DFT results

Task: estimate the PBEsol on HSE06 geometries result for Pt substituting for Ge in rutile GeO2 (P42/mnm) (charge +1, spin 1/2, about D2h symmetry, nucleus: Ge with 6 O at 1.87 to 1.93 Å, 3.47 Å from the atom with the most spin, mean of 4 alike).
Answer: C_Q(⁷³Ge) 16.9 MHz and local spin population from Voronoi analysis -0.001 electrons